Calculated properties

| compound | symmetry | functional | calculated band gap E_g [eV] |
|---|---|---|---|
| HfZrS2Se2 | Cm, #8 | HSE06 hybrid DFT | 1.34 |